First-principles data

effective-mass theory with HSE06 parameters and dopant level run on GaP with 1×10¹³ cm⁻³ Mg at +0.39% strain finished: binding energy = 45.8 meV